Simulation summary

| compound | case | theory | remark | smallest bonded Ta–N distance [angstrom] | longest Ta–N bond length [angstrom] | r(Ta_surf–Br_ads) [angstrom] |
|---|---|---|---|---|---|---|
| clean cubic TaN(100) in a distorted geometry | surface Ta atom (bonded to 5 N, and to Br of the adsorbate; 0.5 Å below the adsorbate-free surface's top heavy atom) beside reacted HBr (split into Br (on Ta) and H (on Ta)), θ = 0.65 nm⁻² | r2SCAN+rVV10 | the thin slab distorts; the surface is metastable, as it has a lower form; other products may be lower | 2.16 | 2.34 | 2.56 |